First-principles data

* GaZnCu$_{2}$ (Pnma): r2SCAN D$_{calc}$ 8.50 g/cc, energy of cohesion 3.12 eV/atom, DOS(E$_{F}$) 0.228 per eV per atom
* TcZr$_{2}$ (I4/mmm): PBEsol D$_{calc}$ 8.27 g/cc, DOS(E$_{F}$) 1.11 per eV per atom
* NiLiAs (Pnma): r2SCAN D$_{calc}$ 5.29 g/cc, energy relative to competing phases 188 meV atom⁻¹, energy of cohesion 3.43 eV/atom, DOS(E$_{F}$) 0.62 per eV per atom
* HfSrN$_{2}$ (P6$_{3}$/mmc): r2SCAN+rVV10 D$_{calc}$ 8.69 g/cc, energy relative to competing phases -95 meV atom⁻¹, energy of cohesion 6.24 eV/atom
* MoPbO$_{4}$ (I4$_{1}$/amd): r2SCAN+rVV10 D$_{calc}$ 6.02 g/cc, energy relative to competing phases 61 meV atom⁻¹, energy of cohesion 5.36 eV/atom [measured: MoPbO4 (phase not stated): density 6950 kg/m³ (single crystal, tetragonal 4/m)]
* PbSe2 (I4/mcm): rev-vdW-DF2 D$_{calc}$ 7.46 g/cc, energy relative to competing phases 37 meV atom⁻¹, DOS(E$_{F}$) 0.06 per eV per atom
* NH$_{4}$Li$_{2}$Be$_{2}$F$_{7}$ (Pnma): r2SCAN+rVV10 D$_{calc}$ 2.14 g/cc, energy relative to competing phases -1 meV atom⁻¹, energy of cohesion 4.47 eV/atom
* YAsTe (P4/nmm): r2SCAN+rVV10 D$_{calc}$ 6.48 g/cc, energy relative to competing phases 47 meV atom⁻¹, energy of cohesion 4.65 eV/atom, DOS(E$_{F}$) 0.32 per eV per atom
* BaS2 (C2/c): r2SCAN D$_{calc}$ 3.74 g/cc, energy relative to competing phases -8 meV atom⁻¹, energy of cohesion 4.32 eV/atom [measured: density 3.84 g/cm³ (YbS2 type, single crystal, X-ray density, X-ray diffraction)]
* K$_{4}$SiO$_{4}$ (P2$_{1}$/c): r2SCAN D$_{calc}$ 2.62 g/cc, energy relative to competing phases -43 meV atom⁻¹, energy of cohesion 4.37 eV/atom
* ZrLi$_{2}$Cl$_{6}$ (P$\bar{3}$1m): r2SCAN+rVV10 D$_{calc}$ 2.75 g/cc, energy relative to competing phases 22 meV atom⁻¹, energy of cohesion 4.05 eV/atom [measured: ZrLi2Cl6 (phase not stated): density 2.5 g/cm³ (298 K)]
* RhLaSiH (P4/nmm): r2SCAN D$_{calc}$ 6.66 g/cc, energy relative to competing phases -21 meV atom⁻¹, energy of cohesion 5.10 eV/atom, DOS(E$_{F}$) 0.42 per eV per atom
* Ba$_{2}$Si$_{3}$O$_{8}$ (P2$_{1}$/c): r2SCAN D$_{calc}$ 3.95 g/cc, energy relative to competing phases 0 meV atom⁻¹, energy of cohesion 6.34 eV/atom [measured: density 3.93 g/cm³]
* TlHgPd$_{3}$Se$_{2}$ (R$\bar{3}$m): r2SCAN D$_{calc}$ 10.14 g/cc, energy relative to competing phases 7 meV atom⁻¹, energy of cohesion 3.20 eV/atom, DOS(E$_{F}$) 0.44 per eV per atom
* CuPS (C222$_{1}$): r2SCAN D$_{calc}$ 4.08 g/cc, energy of cohesion 3.67 eV/atom
* SrCuTeF (P4/nmm): r2SCAN+rVV10 D$_{calc}$ 6.09 g/cc, energy relative to competing phases 3 meV atom⁻¹, energy of cohesion 4.50 eV/atom
* Sr$_{2}$BaAs$_{14}$ (P2$_{1}$/c): r2SCAN+rVV10 D$_{calc}$ 5.00 g/cc, energy of cohesion 3.40 eV/atom
* SnRh$_{2}$Lu (I4/mmm): PBEsol D$_{calc}$ 12.17 g/cc, DOS(E$_{F}$) 0.32 per eV per atom
* K2BaSnTe4 (I-42m): r2SCAN+rVV10 D$_{calc}$ 4.77 g/cc, energy relative to competing phases 2 meV atom⁻¹, energy of cohesion 3.35 eV/atom [measured: K2BaSnTe4 (cubic): density 4.745 g/cm³ (single crystal, calculated from X-ray cell)]
* Tl$_{2}$MgCa (Fm$\bar{3}$m): r2SCAN D$_{calc}$ 7.59 g/cc, energy relative to competing phases -28 meV atom⁻¹, energy of cohesion 2.32 eV/atom, DOS(E$_{F}$) 0.20 per eV per atom
* MgNa$_{2}$F$_{4}$ (Cmmm): r2SCAN D$_{calc}$ 2.59 g/cc, energy relative to competing phases 42 meV atom⁻¹, energy of cohesion 4.37 eV/atom
* Cs3Sn2H4F7 (C2/m): r2SCAN+rVV10 D$_{calc}$ 3.56 g/cc, energy relative to competing phases 117 meV atom⁻¹, energy of cohesion 3.53 eV/atom
* Tc$_{3}$Mo (Pm$\bar{3}$m): r2SCAN D$_{calc}$ 11.05 g/cc, energy relative to competing phases 129 meV atom⁻¹, energy of cohesion 5.98 eV/atom, DOS(E$_{F}$) 0.92 per eV per atom
* Tl3SbS3 (R3m): r2SCAN+rVV10 D$_{calc}$ 7.13 g/cc, energy relative to competing phases -8 meV atom⁻¹, energy of cohesion 3.15 eV/atom